isolated O adatom on single-layer WSe2 by DFT-PBEsol (remark: the same calculation in r2SCAN+rVV10 missed its lab check on barriers; the saddle lies beneath the surface) -> adatom migration barrier for hopping in the most favourable direction 2.153 eV
F_1 on Ag(111) by r2SCAN+rVV10 (remark: this method missed its lab check on barriers) -> adatom migration barrier for hopping in the most favourable direction 0.133 eV